crystal & symmetry & system & method & result \\
\hline
SrCaSn$_2$O$_6$ & Pmn2$_1$ & - & GW (G0W0@r²SCAN) & theoretical minimum direct energy gap 4.48 eV; quasiparticle residue at the top of the valence band 0.77; Z$_{CBM}$ 0.83; theoretical energy gap including spin-orbit interaction 4.42 eV; theoretical direct band gap with SOC 4.48 eV \\
C$_{32}$H$_{28}$N$_4$NiO$_8$ & P$\bar{1}$ & - & r²SCAN+rVV10 shifted to the HSE06 gap & refractive index n for 589 nm light polarised at 23° to the c axis 1.60; n(589 nm) at 41° from the b axis 1.80; refractive index at 589 nm for light polarized at 28° to a 1.93 \\
LiEuO2 & Pnma & 151Eu Mössbauer spectrum & r2SCAN & δ(Eu) relative to EuF$_3$ 2.0 mm/s \\
Ca$_3$Mn(SO$_4$)$_2$(OH)$_6$·3H$_2$O & P6$_3$/mmc & - & r²SCAN+U & H–O nearest-neighbor distance 0.98 Å; S–O nearest-neighbor distance 1.48 Å; Mn–O nearest-neighbor distance 1.91 Å; Ca–O nearest-neighbor distance 2.34 Å \\
Hf2AgAu & Pmma & - & r2SCAN & reflection dip wavelength λ$_{dip}$ 580 nm; minimum reflectance of the dip 48 % \\
Rh$_3$Zn$_7$ & C2/m & - & r2SCAN & plasma energy ħω_p 4.79 eV; rms band velocity at the Fermi level 6.75 ×10⁵ m/s; ρλ 15.5 ×10⁻¹⁶ Ω m²; minimum plasma frequency 3.73 eV; ħω_p (max) 5.60 eV; ρ × λ (best axis) 11.8 ×10⁻¹⁶ Ω m² \\
Sr$_2$CaAs$_2$ & P$\bar{3}$m1 & - & r²SCAN+rVV10 shifted to the HSE06 gap & refractive index perpendicular to the c axis at 589 nm 3.80; refractive index n in the crystallographic c direction at λ = 589 nm 3.28 \\
Fe6NiGaN2 & Fm-3m & - & r²SCAN + SOC & spin magnetisation 1.65 T \\
Zr2MnFe3 & R-3m & - & r2SCAN & bare intraband plasma frequency ħω_p 3.12 eV; smallest eigenvalue of the unscreened plasma frequency tensor 2.98 eV; energy of the lowest-lying plasmon 9.37 eV; negative of the ratio of the real to the imaginary part of the permittivity at 633 nm 0.02; solar absorptance of an opaque sample 41 %; luminous transmittance of a 10 nm thick film 16 % \\
La$_2$NiIrGe$_4$ & Amm2 & - & r2SCAN & electric field gradient V$_{zz}$ at Ni -1.90 ×10²¹ V/m²; η of the EFG at Ni 0.81; Ni quadrupolar coupling constant C$_Q$ (absolute value) 7.46 MHz; highest-frequency Ni NQR line 4.12 MHz \\
Pd$_2$Ag$_2$Bi & C2/m & - & r2SCAN & bare intraband plasma frequency ħω_p 5.68 eV; smallest eigenvalue of the unscreened plasma frequency tensor 4.53 eV; negative of the ratio of the real to the imaginary part of the permittivity at 633 nm 0.37; solar absorptance of an opaque sample 36 %; luminous transmittance of a 10 nm thick film 28 %; hyperbolic bandwidth 0.00 eV \\
TlNiPu$_2$S$_4$ & Cmcm & - & r2SCAN & ⟨q$_{Bader}$⟩(Tl) 0.66 e; ⟨q$_{Bader}$⟩(Ni) 0.46 e; ⟨q$_{Bader}$⟩(Pu) 1.76 e; ⟨q$_{Bader}$⟩(S) -1.16 e \\
Ba$_3$PtSe$_2$ & Immm & - & r²SCAN+rVV10 & stiffness matrix element C$_{44}$ 15.2 GPa; stiffness matrix element C$_{55}$ 39.5 GPa; stiffness matrix element C$_{66}$ 15.1 GPa \\
K$_3$Tl$_3$NiF$_8$ & R$\bar{3}$m & - & r²SCAN+U & ab-plane effective electron mass 0.86 mₑ; electron effective mass along the c axis 5.5 mₑ \\
Ti$_3$Co$_2$Ni & P$\bar{3}$m1 & - & r2SCAN & volume per atom 13 Å^3/atom \\
Ba$_2$LaPd$_4$Sn$_3$ & P$\bar{4}$m2 & - & r2SCAN & volume per atom 26 Å^3/atom \\
BaAuIn$_4$ & Cmcm & - & r2SCAN & plasma energy ħω_p 4.57 eV; rms band velocity at the Fermi level 8.55 ×10⁵ m/s; ρλ 21.4 ×10⁻¹⁶ Ω m²; minimum plasma frequency 4.08 eV; ħω_p (max) 4.89 eV; ρ × λ (best axis) 19.4 ×10⁻¹⁶ Ω m² \\
CuGa(SO$_4$)$_2$ & C2/m & - & HSE06 & theoretical band gap E$_g$ 3.8 eV \\
K$_2$ScSi$_4$O$_{10}$F & I4/m & - & r2SCAN & dE_g/dP 45.2 meV/GPa; theoretical volumetric deformation potential of the energy gap -3.38 eV; theoretical direct band gap deformation potential ∂E$_g$,dir/∂ln V -3.44 eV; bulk modulus of elasticity 74.8 GPa \\
gamma-lithium orthothiophosphate & - & - & r2SCAN & P 3p PDOS per atom integrated over occupied states 2.8; S 3p PDOS per atom integrated over occupied states 4.9; occupied S 3p band centre relative to the VBM -1.81 eV \\
Ba$_6$Bi$_2$IBr$_3$ & C2/m & - & r²SCAN+rVV10 & I 5p PDOS per atom integrated over occupied states 5.7; centroid of the occupied I 5p PDOS (E$_F$ = 0) -5.63 eV; Br 4p PDOS per atom integrated over occupied states 5.8; centroid of the occupied Br 4p PDOS (E$_F$ = 0) -6.08 eV \\
SrCa$_2$LaIr & P4/mmm & - & r2SCAN & shear modulus of elasticity 19.2 GPa; E 48.8 GPa; negative ratio of transverse to axial strain 0.27; density ρ 4.48 g/cc; bulk modulus of elasticity 34.0 GPa; A$_U$ 0.64 \\
(NH$_4$)$_2$Mn$_3$(P$_2$O$_7$)$_2$·2H$_2$O & P2$_1$/c & - & r²SCAN+U+rVV10 & ⟨q$_{Bader}$⟩(N) -1.19 e; ⟨q$_{Bader}$⟩(H) 0.55 e; ⟨q$_{Bader}$⟩(Mn) 1.62 e; ⟨q$_{Bader}$⟩(P) 3.86 e; ⟨q$_{Bader}$⟩(O) -1.53 e \\
C$_3$H$_4$KN$_3$O$_4$ & C2/m & - & r²SCAN+rVV10 shifted to the HSE06 gap & refractive index n for 589 nm light polarised at 24° to the c axis 1.45; refractive index for 589 nm light polarised parallel to the b-axis 1.75; refractive index at 589 nm for light polarized at 37° to a 1.81 \\